Calculated properties

* Sr2Pt3Ga4Al [P-4m2]: r2SCAN small-sphere absorption in water over the 400–700 nm range 26 μm²/μm³, small-sphere absorption in water over the 700–1350 nm range 5.4 μm²/μm³
* Ba3MnTa2O9 [P-3m1]: HSE06 magnitude of the largest Mn magnetic moment within atomic spheres 4.26 μB
* cubic Cr2MnFe [F-43m, cubic]: r2SCAN average partial charge on chromium by Bader partitioning 0.22 e, average partial charge on manganese by Bader partitioning 0.14 e, average partial charge on iron by Bader partitioning -0.57 e
* rhombohedral Co2ScSbO6 [R3, rhombohedral]: r2SCAN+U B0 188 GPa